Calculated properties

Crystal, Space group, Method, net spin moment [μ_B/atom]
Ta2ReC2, "I4/mmm, no. 139", DFT-PBEsol, 0.00